Computed values

Formula  Symmetry  Case  Theory  Λ_median of heat-carrying phonons [nm]  Median group velocity vg of the heat carriers [km/s]  κ-weighted median phonon relaxation time [ps]
orthorhombic MnSnS3  Pnma, #62  calculated at 300 K  r²SCAN+rVV10  6.8  1.8  3.9
Sr3SmRhO6  R-3c  at 600 K  r2SCAN  12  2.9  3.5
monoclinic BaCaCrF7  P2/c, #13  calculated at 300 K  r²SCAN+U  9.3  2.1  3.8
orthorhombic BaZnTe2O7  Ama2, #40  calculated at 300 K  r2SCAN  28  2.5  9.4
monoclinic Ba2Gd2Si4O13  C2/c, #15  calculated at 600 K  r2SCAN  14  2.5  5.5
Ba3Sc2WO9  P-3m1  at 600 K  r2SCAN  11  2.9  3.8
rhombohedral Sr6Ni5O15  R32, #155  calculated at 600 K  r²SCAN+U  9.2  2.8  3.0
monoclinic CaSO3  P2_1/c, #14  calculated at 600 K  r2SCAN  5.9  3.1  1.8
TbScO3  Pnma  at 300 K  r2SCAN  52  3.2  13
scacchite (MnCl2)  R-3m  at 300 K  r²SCAN+U+rVV10  15  2.5  5.3
SrAgF4  I4/mcm  at 300 K  r2SCAN  42  2.3  17
tetragonal AgInSiSe4  I-4, #82  calculated at 600 K  r²SCAN+rVV10  32  1.8  17
tetragonal CuGaGeS4  I-4, #82  calculated at 600 K  r2SCAN  64  2.8  23
triclinic MgGa2Te2Se2  P1, #1  calculated at 300 K  r²SCAN+rVV10  83  1.8  40
norrishite (KLiMn2Si4O12)  -  calculated at 600 K  r²SCAN+U  2.7  4.0  0.58
Nb2O3  C2/c  at 300 K  r2SCAN  80  3.9  17
PdSb2O6  P42/mnm  at 600 K  r2SCAN  33  3.2  9.0
cubic Ti3W  Fm-3m, #225  calculated at 600 K  r2SCAN  3.8  2.1  2.4
monoclinic Ba2Ta6O15(SeO3)2  C2/m, #12  calculated at 300 K  r2SCAN  19  2.6  6.5
monoclinic Lu2WO6  P2/c, #13  calculated at 600 K  r2SCAN  21  2.7  7.2
tetragonal KNdTe4  P4/nbm, #125  calculated at 300 K  r²SCAN+rVV10  18  1.7  10
HgCdTe2  Cm  at 300 K  r²SCAN+rVV10  6.8  1.2  5.6
L21 Ru2TiSi  -  calculated at 300 K  r2SCAN  30  3.1  11
trigonal Ti3SeCl7  P3, #143  calculated at 300 K  r²SCAN+U+rVV10  27  2.3  11